PBE0-D3(BJ) run on gaseous Te(NH2)2 finished: Te-N distance (centre to ligand) = 2.007 Å, intrinsic atomic orbital charge on the central Te = 0.62 e, Bader charge on the central Te = 0.92 e